Computed values

[r2SCAN meta-GGA] chalcopyrite CuAlS2 (I-42d), Au substituting for Al, 1 in 8: substitution energy = 3.9 eV